Calculated properties

Within PBEsol, a neutral Rh vacancy defect in Mg4Rh2Ag3 in P-3m1, No. 164 (36-atom cell) is found to have a DOS within ~0.4 eV of EF of 0.337 states/eV per atom.
Within PBEsol+SOC, Co2VSiGe in Cmcm, No. 63 is found to have a DOS within ~0.4 eV of EF of 1.029 states/eV per atom, a largest on-site spin moment of 0.786 Bohr magnetons and a maximum absolute site-resolved orbital moment m_orb of 0.004 Bohr magnetons.
Within r²SCAN+SOC, Y3Cu2Ga7 in R-3m is found to have a DOS within ~0.4 eV of EF of 0.316 states/eV per atom.
Within PBEsol, Zn substituting for Cu (next to 8 Al and 3 Ni) in Ni2Cu4Al9 in P-3m1 (1 in 12) is found to have a DOS within ~0.4 eV of EF of 0.235 states/eV per atom.
Within HSE06, a neutral Nb vacancy defect (next to 1 Ga, 2 Nb and 3 Sn) in Nb10Ga3Sn3 in P1, No. 1 (32-atom cell) is found to have a DOS within ~0.4 eV of EF of 0.453 states/eV per atom.
Pb substituting for Al in CaPt2AlGe in P4/nmm (10% Pb) was studied in mBEEF, where its DOS within ~0.4 eV of EF equals 0.510 states/eV per atom.
Neutral interstitial H in ordered ScP0.5As0.5 in P4/mmm, No. 123 (32-atom cell) was studied in HSE06, where its DOS within ~0.4 eV of EF equals 0.110 states/eV per atom.
Within HSEsol, YbCu4Al8 in Immm, No. 71 is found to have a DOS within ~0.4 eV of EF of 0.195 states/eV per atom.
Within PBEsol, a neutral Bi vacancy defect in Hf6GaBi2 in P-62m, No. 189 (27-atom cell) is found to have a DOS within ~0.4 eV of EF of 0.623 states/eV per atom.
ordered Sc2S0.5Se2.5 in C2/m, No. 12 was studied in MS0, where its DOS within ~0.4 eV of EF equals 0.077 states/eV per atom.
Within HSE03+SOC, Sr3CaZr4N8 in C2/m, No. 12 is found to have a DOS within ~0.4 eV of EF of 0.091 states/eV per atom.
A neutral In antisite on the Pd site (next to 4 In and 8 Pd) in Pd5AuIn2 in I4/mmm, No. 139 (32-atom cell) was studied in HSE06 (remark: doubtful), where its DOS within ~0.4 eV of EF equals 0.184 states/eV per atom.